First-principles data

Ba2GaO4 (I4/mmm) by DFT (PBEsol) (remark: doubtful: two programs disagree under PBEsol) => electronic DOS in a window of about ±0.2 eV centered on the Fermi energy 1.226 states/eV per atom